Simulation summary

formula, space group, system, theory, remark, volume [Å³/atom]
Mn₂ZnS₃, "Immm, orthorhombic", -, MACE-MPA-0 (machine-learned potential), not the ground state, 17.1
PbSrTi₂O₆, "Fm3̄m, cubic", -1% uniaxial strain along [001], PET-MAD-S 1.6+D3(BJ) (machine-learned potential), -, 11.9